Simulation summary

Crystal  Space group  System  Theory  Remark  Isotopic shift in harmonic frequency on replacing the defect's ¹⁴N with ¹⁵N [cm^-1]  Δω_harm (¹⁶O → ¹⁸O at an O site 1.36 Å from the defect N) [cm^-1]
rutile O2Sn  P4_2/mnm, tetragonal  (Zn_Sn–N_O) defect complex, charge +2, C1 symmetry, local vibrational mode: the highest of 2 found about its light atoms  r2SCAN  its lab check passed, but had no case like this  -18.9  -17.1